[PBE0] alpha-SrSi2: energy relative to the P4332 phase = 0.00 meV atom⁻¹